ωB97M-V//PBE0-D3(BJ) run on gas-phase reaction [Y(NHMe)3]2 → 2 Y(NHMe)3 (remark: not checked against measurements) finished: dissociation enthalpy (T = 298 K) = 249.3 kJ mol⁻¹, Gibbs free energy change of the reaction at 298 K and 1 bar = 195 kJ mol⁻¹, Gibbs free energy change of the reaction at 500 K and 1 bar = 154 kJ mol⁻¹, Gibbs free energy change of the reaction at 700 K and 1 bar = 114 kJ mol⁻¹
transition-state theory on optB88-vdW//r²SCAN+rVV10 run on amorphous SiO2 with 4.1 OH per 100 Å² of surface, tricarbonyl(trimethylenemethane)ruthenium adsorbed on a full inhibitor layer of HCOOH (bound by HCOOH + OH* → CHO2* + H2O; 4.1 per nm²), less one molecule per cell,, 1.45 nm² cell (remark: not checked against measurements; one patch of a glass that a learned potential made; the slab has a lower form; with estimated vibrations) finished: Ea(molecular desorption, 250 °C) in the Arrhenius rate law = 0.62 eV, log10 of the rate coefficient for molecular desorption in s⁻¹ at 150 °C = 10.1, log10 of the rate coefficient for molecular desorption in s⁻¹ at 250 °C = 11.5, log10 of the rate coefficient for molecular desorption in s⁻¹ at 350 °C = 12.5
r²SCAN with semicore states run on amorphous InGaZnO4 with a low mass density of 5.24 g cm⁻³, O atom (bonded to 1 In, 1 Ga and 1 Zn at 1.82 to 2.17 Å), defect-free, quenched sample 1 (remark: such values missed their lab check; a learned potential made the glass) finished: ¹⁷O QCC (C_Q) = 4.84 MHz
PBEsol on r²SCAN geometries run on W-for-Ti substitution in amorphous Ti42Si8N50, mean over sites (remark: not checked against measurements; a learned potential made the glass; sites were chosen for an easy hop of the host's atom) finished: E_bind to an adjacent Ti vacancy (> 0 for attraction) = 0.03 eV, vacancy-mediated migration barrier into an adjacent Ti vacancy = 1.69 eV